BeMg2ZnTe4 in P-42m by r²SCAN -> static k value 9
ilmenite CdSnO3 in R-3 by r²SCAN+D3(BJ) -> static k value 11
chalcopyrite-type CuPN2 by DFT-LDA -> static k value 11
Mg2CdHgS2Se2 in Pmm2, +1.5% biaxial strain in the (010) plane by GGA-PBEsol (remark: doubtful) -> static k value 11